Calculated properties

According to RPBE at r2SCAN's lattice, a lanthanum–hydrogen defect pair (La_Hf–H_i) in monoclinic hafnium(IV) oxide (q = -2, point group C1) has a mean distance from H to 2 Hf neighbours (for the defect's H, 96-site cell, one k-point) of 2.073 Å.